Calculated properties

Calculations on a Ge vacancy near the interface of pseudomorphic Si0.5Ge0.5 on Si(001) (2.1 Å into the Si0.5Ge0.5 from interface 1, at a site bonded to 2 Ge + 2 Si) with HSE06 (remark: one site in one model; this method missed its lab check) yield a transition level above valence band of Si0.5Ge0.5 (0/-1) of 0.30 eV, a transition level below conduction band of Si0.5Ge0.5 (0/-1) of 0.43 eV, a transition level above valence band of Si (0/-1) of 0.81 eV, a transition level below conduction band of Si (0/-1) of 0.31 eV, a transition level above valence band of Si0.5Ge0.5 (-1/-2) of 0.45 eV and a transition level below conduction band of Si0.5Ge0.5 (-1/-2) of 0.29 eV.

Calculations on a Si dangling bond (backed by two Si and one Ge, a centre of the Pb family) near the interface of SiO2 layer on Si0.5Ge0.5(001) strained to match silicon in-plane (z = 0.9 Å into Si0.5Ge0.5, with z = 0 at interface 1) with TASK (remark: one site in one model; the same calculation in HSE06 failed its lab check on Si and SiC) yield a transition level above valence band of Si0.5Ge0.5 (0/-1) of 0.09 eV.

Calculations on a Si•(Si₂Ge) dangling bond near the HfO2/SiO2/Si0.5Ge0.5(001) interface with the Si0.5Ge0.5 held to the Si in-plane lattice (interface 4: lower (001) face of Si0.5Ge0.5 abutting SiO2, 0.6 Å into Si0.5Ge0.5) with HSE06 (remark: one site in one model; one charge is only metastable; this method failed its lab check on Si and SiC) yield a transition level above valence band of Si0.5Ge0.5 (+1/0) of -0.37 eV, a transition level below conduction band of Si0.5Ge0.5 (+1/0) of 1.11 eV, a transition level above valence band of amorphous HfO2 (+1/0) of 3.37 eV, a transition level below conduction band of amorphous HfO2 (+1/0) of 2.19 eV, a transition level above valence band of amorphous SiO2 (+1/0) of 3.92 eV and a transition level below conduction band of amorphous SiO2 (+1/0) of 3.55 eV.